Within CCSD(T)//PBE0-D3(BJ), the gas-phase reaction GeMe3(OEt) → GeMe3(OH) + C2H4 (remark: not checked against measurements) is found to have a reaction enthalpy at 298 K of 53.4 kJ/mol.
Within ωB97M-V//ωB97X-D3(BJ), the bimolecular gas-phase exchange SiH2I2 + SiH3N(CH3)2 → SiHI2N(CH3)2 + SiH4 (remark: not checked against measurements) is found to have an enthalpy of reaction at 298 K of -29.2 kJ/mol, a reaction Gibbs energy ΔrG at 100 °C and 1 bar of -20.0 kJ/mol, a reaction Gibbs energy ΔrG at 200 °C and 1 bar of -17.0 kJ/mol, a reaction Gibbs energy ΔrG at 300 °C and 1 bar of -13.9 kJ/mol and a reaction Gibbs energy ΔrG at 400 °C and 1 bar of -10.7 kJ/mol.
Within CCSD(T)//PBE0-D3(BJ), the gas-phase reaction SiH3(NHMe) → SiH4 + HN=CH2 (remark: not checked against measurements) is found to have a reaction enthalpy at 298 K of 143.7 kJ/mol.
the bimolecular gas-phase exchange Ga(CH3)3 + Al(C2H5)3 → Ga(C2H5)(CH3)2 + Al(C2H5)2(CH3) was studied in CCSD(T)//ωB97X-D3(BJ) (remark: not checked against measurements), where its enthalpy of reaction at 298 K equals -5.0 kJ/mol.
Within ωB97M-V//ωB97X-D3(BJ), the protolytic elimination of HCl from SiH2Cl2 + N2H4 to form SiH2ClNHNH2 in the gas phase is found to have an enthalpy of reaction at 298 K of 25.6 kJ/mol, a reaction Gibbs energy ΔrG at 100 °C and 1 bar of 28.6 kJ/mol, a reaction Gibbs energy ΔrG at 200 °C and 1 bar of 29.3 kJ/mol, a reaction Gibbs energy ΔrG at 300 °C and 1 bar of 29.9 kJ/mol and a reaction Gibbs energy ΔrG at 400 °C and 1 bar of 30.3 kJ/mol.
the gas-phase ligand exchange Nb(CH3)3Cl2 + Al(CH3)3 → Nb(CH3)4Cl + Al(CH3)2Cl was studied in ωB97M-V//ωB97X-D3(BJ) (remark: not checked against measurements), where its enthalpy of reaction at 298 K equals 12.3 kJ/mol, its reaction Gibbs energy ΔrG at 100 °C and 1 bar equals 13.9 kJ/mol, its reaction Gibbs energy ΔrG at 200 °C and 1 bar equals 13.4 kJ/mol, its reaction Gibbs energy ΔrG at 300 °C and 1 bar equals 12.6 kJ/mol and its reaction Gibbs energy ΔrG at 400 °C and 1 bar equals 11.7 kJ/mol.
the gas-phase reaction Al(CH3CH(CH2)CH3)2(N(CH3)2) → AlH(CH3CH(CH2)CH3)(N(CH3)2) + CH3C(CH2)CH3 was studied in ωB97M(2)//PBE0-D3(BJ) (remark: the same calculation in ωB97M-V missed its lab check), where its reaction enthalpy at 298 K equals 103.4 kJ/mol.
the gas-phase reaction CpH → Cp + H was studied in ωB97M(2)//PBE0-D3(BJ), where its reaction enthalpy at 298 K equals 345.8 kJ/mol.